First-principles data

crystal & space group & system & method & remark & DOS near EF (about ±0.4 eV) [states/eV per atom] \\
\hline
ScZrN & P3m1 & P substituting for N, 1 in 9 & HSE06 hybrid DFT & - & 0.466 \\
C5 Ge2 Si7 & Imm2, orthorhombic & - & r2SCAN+SOC & - & 0.104 \\
C21 Hf7 Mo1 Nb13 W7 & R3, rhombohedral & - & HSE12 & - & 0.179 \\
palladium nickel germanide (PdNi2Ge4) & R-3m, rhombohedral & substitutional Pt impurity at the Ni site, 1/8 substitution & MS1 & - & 0.345 \\
Ir1 La6 P2 Se3 & P-1, triclinic & neutral H interstitial, 36-atom supercell & r2SCAN meta-GGA & - & 0.488 \\
face-centered cubic Rh & - & neutral vacancy, 27-atom supercell & DFT (PBEsol) & - & 1.436 \\
Sc-Hf-In compound ScHf4In5 & P4/mmm, tetragonal & neutral N interstitial, 40-atom supercell & r2SCAN meta-GGA & - & 0.634 \\
Ti-Cu-Al compound Ti2Cu3Al3 & Pmmm, orthorhombic & substitutional Sn impurity at the Al site (site 2 of 3), 1/12 substitution & DFT (PBEsol) & - & 0.686 \\
hafnium platinum selenide (HfPt4Se10) & P-3m1, trigonal & neutral Se self-interstitial, 45-atom supercell & r2SCAN+D3(BJ)-ATM & - & 0.172 \\
Ca-Cu-Zn compound CaCu2Zn2 & I4/mmm, tetragonal & - & WC & - & 0.438 \\
β1-Cu3Al & - & substitutional Ge impurity at the Al site, 1/8 substitution & DFT (PBEsol) & - & 0.274 \\
Sr-Ag-Ga-Sn compound SrAg2GaSn & I4mm, tetragonal & substitutional In impurity at the Ag site, 1/10 substitution & BEEF-vdW & - & 0.408 \\
ordered YNi2Ge1.5Si0.5 & P-4m2, tetragonal & substitutional Au impurity at the Ni site (site 2 of 3), 1/16 substitution & GAM & - & 0.528 \\
Ge & C2/m, monoclinic & - & HSE06 hybrid DFT & - & 0.400 \\
hcp Ag & - & substitutional Sn impurity, 1/36 substitution & r2SCAN+rVV10 & doubtful & 0.251 \\
C2 N2 Ta1 Zr3 & R-3m, rhombohedral & neutral vacancy on the Ta sublattice, 32-atom supercell & optB88-vdW & - & 0.259 \\